α-cristobalite SiO2(101) with 4.9 Q3 silanols (single Si-OH) per nm², reaction Hf-O-H* + SiMe3(NMe2) → Hf-O-SiMe3* + HNMe2 (next cycle's ligand exchange; following O-H* + HfCl4 → O-HfCl3* + HCl and then O-HfCl3* + H2O → O-HfCl2(OH)* + HCl and then O-HfCl2(OH)* + H2O → O-HfCl(OH)2* + HCl and then O-HfCl(OH)2* + H2O → O-Hf(OH)3* + HCl; the grafted Hf is bonded to one O and one OH of the surface), periodic surface cell, 1.63 nm²; RPBE//r2SCAN+rVV10 (remark: r2SCAN+rVV10 missed its lab check on barriers; the barrier may be largely the molecule's release from another site); ΔE‡ (from the adsorbed state): 0.46 eV; apparent barrier referenced to separated reactants: 0.69 eV; reverse activation energy from the adsorbed products: 1.14 eV; overall energy barrier including desorption (largest rise from any state to a later one): 0.69 eV
H-covered Si(110) surface, apart from the reacting sites, reaction AsH3(g) → AsH2* + H* (dissociative adsorption) at two bonded surface atoms (bare Si and bare Si), periodic surface cell, 1.25 nm²; HSE06-D3(BJ)//r2SCAN+rVV10 with a CCSD(T) cluster correction (remark: r2SCAN+rVV10 missed its lab check on barriers); ΔE‡ (from the adsorbed state): 0.64 eV; apparent barrier referenced to separated reactants: -0.20 eV; ΔE‡_rev: 2.42 eV